Computed values

We ran optB88-vdW on the tungsten molybdenum sulfide WMo3S8 in Pmm2 (remark: doubtful) and found that its effective mass of electrons is 0.73 m_e.
We ran PBEsol on a 2D slab of Cl4Cr3InO4 (+1.5% equibiaxial in-plane strain) and found that its effective mass of electrons is 0.79 m_e.
In the lab, Si3N4 (amorphous) shows an electron mass of 0.5 m_e (film, approximate value). We ran PBEsol on willemite-II silicon nitride and found that its effective mass of electrons is 0.60 m_e.
When YTaO4 in P-4m2 is calculated with AM05 (remark: doubtful), the effective mass of electrons is 0.65 m_e.
We ran mBJ on GeHf2O8Sn in Cmmm and found that its effective mass of electrons is 0.41 m_e.
When the gallium aluminum arsenide Ga2AlAs3 in Imm2 (biaxially strained by +1% in the (001) plane) is calculated with PBEsol, the effective mass of electrons is 0.05 m_e.
We ran vdW-DF-C09 on BaF2I2Sr in R-3m and found that its effective mass of electrons is 0.67 m_e.
We ran AM05 on the copper indium gallium oxide Cu2InGaO4 in C2/m (at 7.5 GPa) and found that its effective mass of electrons is 0.47 m_e.
We ran GFN1-xTB (tight binding) on GeSi5N8 in Pm (-1.5% biaxial strain in the (100) plane) and found that its effective mass of electrons is 0.90 m_e.
We ran r2SCAN on the barium scandium tantalum oxide Ba2ScTaO6 in Pmm2 (-3% strain applied along the [100] axis) (remark: doubtful) and found that its effective mass of electrons is 0.90 m_e.
We ran PBE on TaNbO5 in Pm (+2% uniaxial strain along [001], other dimensions held) (remark: doubtful) and found that its effective mass of electrons is 0.70 m_e.
When the lithium indium gold sulfide Li6InAuS4 in R-3 is calculated with PBE (remark: doubtful), the effective mass of electrons is 0.60 m_e.
We ran PBEsol on Cd5MgSe3Te3 in P3m1 (-1% strain applied along the [0001] axis) and found that its effective mass of electrons is 0.07 m_e.
We ran r2SCAN on a 2D slab of H2O2Zn and found that its effective mass of electrons is 0.56 m_e.
We ran r2SCAN on InAl2GaO6 in R3 (+3% biaxial strain in the (0001) plane) and found that its effective mass of electrons is 0.31 m_e.
We ran r2SCAN on the tantalum vanadium oxide TaVO5 in Pm (at 4.5 GPa) (remark: doubtful) and found that its effective mass of electrons is 1.43 m_e.